First-principles data

r²SCAN+rVV10 run on Sr2CaInO [P4/mmm] finished: Ca quadrupolar coupling constant C_Q (absolute value) = 6.57 MHz, highest NQR transition frequency for Ca = 1.41 MHz, electric field gradient (EFG) V_zz at indium nuclei = 13.4 ×10²¹ V/m², η of the EFG at In = 0.00, In quadrupolar coupling constant C_Q (absolute value) = 250 MHz, highest NQR transition frequency for In = 41.7 MHz
DFT-r2SCAN run on Sn3Rh2NiSc2La [Amm2, orthorhombic] finished: Sc quadrupolar coupling constant C_Q (absolute value) = 11.4 MHz, highest NQR transition frequency for Sc = 2.45 MHz, electric field gradient (EFG) V_zz at nickel nuclei = 4.55 ×10²¹ V/m², η of the EFG at Ni = 0.14, Ni quadrupolar coupling constant C_Q (absolute value) = 17.8 MHz, highest NQR transition frequency for Ni = 8.94 MHz